Calculations on substitutional Zn on the Ni site (ZnNi) (site 5 of 8) in GeNi8Si3 (space group Pm) (substitution level 1/16) with PBEsol yield a lattice constant a of 4.962 Å, a unit cell dimension b of 3.747 Å, a lattice constant c of 7.103 Å, an average bond length at the dopant site (13 nearest neighbors) of 2.575 Å and a relative change in volume per atom of 1.603 %.
When unstrained SiC (4H, P63mc) is measured, a = 3.081, c = 10.085 Å. Calculations on SiC (space group P63mc) (under +3.6% of biaxial strain in the (0001) plane) with PBE yield a lattice constant a of 3.204 Å and a lattice constant c of 10.09 Å.
With PBEsol, we obtain for zircon-type AsO4Sc (space group I4_1/amd) a volume per atom of 11 A^3/atom.
Calculations on the (11-20) surface of YAlN2 (space group P3m1) (3.5 Å film) with PBEsol yield an IP of 3.8 eV.
With GFN1-xTB (tight binding), we obtain for rocksalt CGe (space group Fm-3m) a DOS within ~0.4 eV of EF of 0.405 states/eV per atom.
When PtSi (Pnma) is measured, the work function is 4.97 eV. With PBE, we obtain for a (100)-oriented surface of orthorhombic PtSi (t_film = 11.2 Å) a work function Φ of 5.0 eV.
With RPBE, we obtain for a neutral Te-site vacancy (VTe) (site 2 of 3) in Mg7SeTe6 (space group R-3m) (42-atom supercell, referenced to the pure elements) (remark: doubtful: it includes the strain energy of another functional's geometry) a formation energy of 3.1 eV.
With PBEsol, we obtain for a (10-10)-oriented surface of MgO2Zn (space group R-3m) (t_film = 5.2 Å) a CBM depth below vacuum of 3.4 eV.
Calculations on a (11-20)-oriented surface of Mg2N2Sr (space group P-3m1) (t_film = 5.5 Å) with PBE yield a CBM depth below vacuum of 3.2 eV.
With PBEsol, we obtain for a substitutional Pt atom (PtPd) in Pd (substitution level 1/27) a substitutional energy of -0.1 eV.
Calculations on a (0001) thin film of Mo4Ta (~14 Å thick ({111} of the parent cubic lattice), outermost Mo replaced by Re) with LDA (remark: doubtful) yield a DOS within ~0.2 eV of EF of 0.710 states/eV per atom.
With r2SCAN+D3(BJ)-ATM, we obtain for a (11-20)-oriented surface of layered LiNbO2 (t_film = 7.2 Å) a computed electronic band gap of 0.5 eV.
With PBE, we obtain for a (10-10) thin film of SeZn (~14 Å thick, outermost Se replaced by Te) a CBM depth below vacuum of 3.7 eV.
With PBE+D3(BJ), we obtain for substitutional Bi on the Sn site (BiSn) in S3SeSnZr (space group P3m1) (substitution level 1/4) a substitutional energy of 1.2 eV.
With r2SCAN, we obtain for an atomically thin sheet of MnPtS3Se a magnetization M of 0.5 μB per atom.
Calculations on a (110)-oriented surface of bcc Li (t_film = 12.1 Å) with PBE yield a DOS within ~0.2 eV of EF of 0.515 states/eV per atom.
With PW91, we obtain for a (100)-oriented surface of FeLi2NiO4 (space group I-4m2) (t_film = 3.9 Å) (remark: doubtful) a work function Φ of 4.4 eV.
With r2SCAN+rVV10, we obtain for a (100)-oriented surface of CoO4SrY (space group I4mm) (t_film = 5.5 Å) a computed electronic band gap of 0.0 eV.
With PBEsol, we obtain for Mo3Ti2 (space group C2/m) a volume per atom of 15 A^3/atom.
Calculations on a sheet of ZrS2 (space group P-3m1) (2 layers) with LDA yield a CBM depth below vacuum of 5.6 eV.
In the lab, O2Zr (tetragonal, P42/nmc) shows a mean surface energy of 0.9 J/m² (powder, nanostructure, surface enthalpy, nanocrystalline, area from XRD crystallite size, oxide melt solution calorimetry). With PBE, we obtain for a (100)-oriented surface of O2Zr (space group P4_2/nmc) (t_film = 7.2 Å) (remark: doubtful: it includes the strain energy of another functional's geometry) a γ_surf of 1.2 J/m2.
With LDA, we obtain for a (100)-oriented surface of MnO3Se (space group Pnma) (t_film = 6.0 Å) (remark: not the ground state) a CBM depth below vacuum of 4.4 eV.
In experiments on ILi (Fm-3m), the electron affinity is 1.4 eV. With LAK, we obtain for a (001)-oriented surface of rocksalt ILi (t_film = 5.9 Å) a CBM depth below vacuum of 1.3 eV.
With WC, we obtain for LiMg2Pt (space group R-3m) ((111) biaxial strain, ε∥ = +2%) a DOS within ~0.4 eV of EF of 0.354 states/eV per atom.